First-principles data

| Crystal | Case | Method | Result |
|---|---|---|---|
| gaseous Ca(OH)2⁺ | doublet, cation of: dihydroxocalcium | ωB97X-D3(BJ) | Hirshfeld charge on the Ca atom 1.21 e; Hirshfeld charge on each hydroxo ligand -0.11 e; Hirshfeld spin population on the Ca atom -0.01; Hirshfeld spin population on each hydroxo ligand 0.51 |
| gaseous CaI⁻ | singlet, anion of: calcium monoiodide | ωB97X-D3(BJ) | Hirshfeld charge on the Ca atom -0.47 e; Hirshfeld charge on the I atom -0.53 e |